{"formula": "Ga₆CoBa", "sg": "P4/mmm", "xc": "DFT-r2SCAN", "remark": "doubtful: two programs disagree under PBEsol", "cell length c [angstrom]": 8.231}
{"formula": "ordered In₀.₇₅Ga₀.₂₅Se", "sg": "P1", "case": "neutral Ga vacancy (site 1 of 2), 32 atoms per supercell, pure elements as reference", "xc": "PET-OMat-S+D3(BJ) (machine-learned potential)", "formation enthalpy [eV]": 2.1}
{"formula": "Nb₂Ta₄C₃", "sg": "P3m1", "xc": "DFT-r2SCAN", "density of states N(E) averaged over approximately EF ± 0.4 eV [states/eV per atom]": 0.281}
{"formula": "SnHfZn₄O₈", "sg": "P2/m", "case": "neutral H interstitial, periodic cell with 28 atoms", "xc": "DFT-r2SCAN", "calculated maximum gap around the Fermi energy [eV]": 2.384, "calculated energy gap between occupied and unoccupied states [eV]": 0.000}